First-principles data

Compound & Space group & Theory & Remark & E_f [eV atom⁻¹] & experiment \\
\hline
K2NiF4-type Rb₂ZnF₄ & I4/mmm & rSCAN & doubtful: it includes the strain energy of another functional's geometry & -2.84 & - \\
GeInF5 & C2/c & r2SCAN & - & -2.50 & - \\
Hf₂Ti₂SSe₇ & P3m1 & r2SCAN & doubtful: it includes the strain energy of another functional's geometry & -1.44 & - \\
Sc₂ZrAg₃ & P4/mmm & MACE-MPA-0 (machine-learned potential) & - & -0.18 & - \\
GeO & Pca2₁ & LDA & - & -1.40 & GeO (phase not stated): formation enthalpy = -261.9 kJ/mol (298.15 K, brown form) \\
Al3As2Bi & Imm2 & MACE-MPA-0+D3(BJ) (machine-learned potential) & - & -0.18 & - \\
Ag₂GaAlO₄ & Pnnm & PBEsol & - & -1.65 & - \\
MoNi₂ & Fd-3m & WC & - & -0.03 & - \\
MnAlSn & I4mm & WC & - & 0.01 & - \\
SrCdZn₂Si₂ & P-3m1 & PBEsol & - & -0.14 & - \\
HfZrMo₂Ge₂ & I4mm & PBEsol & - & -0.58 & - \\
ScSnIO₆ & P312 & HSE06 & - & -1.37 & - \\
Cs₄AuBr₂Cl & P2/m & PET-MAD-S 1.6 (machine-learned potential) & - & -1.70 & - \\
Ti4WCu3 & P4/mmm & HSE06 & doubtful & -0.03 & - \\
LaIrZn & P-6m2 & PET-MAD-S 1.6 (machine-learned potential) & - & -0.58 & - \\
La4NiPt3Zn2 & Cm & AM05 & doubtful: it includes the strain energy of another functional's geometry & -0.75 & - \\